Calculated properties

Ir (space group Fm-3m), cleavage through a sheet of Se on Ir sites in the (111) plane, 3.91 Se per nm² or 1 per 4 primitive cells of the plane, neutral cell, cut between atomic planes 2.22 Å apart
functional: PBEsol on rescaled r²SCAN geometries
remark: not checked against measurements
change in the rigid work of separation per Se atom (from the pure crystal's): -1.67 eV
peak traction (in rigid separation, estimated at r2SCAN's peak opening): 34.8 GPa
relative change in the peak traction (from the pure crystal's, estimated at r2SCAN's peak opening): -22.1 %